interstitial hydrogen in an amorphous HfO2 stack between TaN(001) electrodes, enriched by 4.8 O per nm², depth in electrode 3.2 Å (from interface 1), sheet density 8.0×10¹³ cm⁻² by LAK (remark: one site in one model) -> Bader effective charge of the H atom (negative = electrons gained) -0.56 e